DFT results

crystal  case  functional  remark  Cl 2p3/2 core-electron binding energy (CEBE) from the adsorbate-free substrate's vacuum level on a scale anchored to one measured line [eV]
silanol-terminated SiO2 (α-cristobalite, (101) face) with 4.9 single ≡Si–OH sites per nm²  Cl atom (in Cl2HfO; bonded to Hf; accepting an H bond from O; one of 2 alike) of the adsorbed product of the step O-HfCl3* + O → O-HfOCl2* + Cl (earlier: HfCl4 binds at O-H and loses Cl as HCl), 0.61 nm⁻² coverage  r2SCAN ΔSCF on r2SCAN+rVV10 geometries  its lab check passed, but had no case like this; the product may have lower forms  205.05